First-principles data

When defect complex of an oxygen vacancy and an added fluorine atom near the a-Al2O3/a-InGaZn4O7 heterointerface (2.2 Å into the amorphous InGaZn4O7 from interface 1) is calculated with r²SCAN (remark: one site in one model; a lower structure may be missing; not checked against measurements), the binding energy (positive if bound) relative to interstitial F 7.0 Å into the amorphous InGaZn4O7 (Fermi level at the VBM of amorphous InGaZn4O7) is 2.09 eV and the binding energy (positive if bound) relative to interstitial F 7.0 Å into the amorphous InGaZn4O7 (Fermi level at mid-gap of amorphous InGaZn4O7) is 2.09 eV.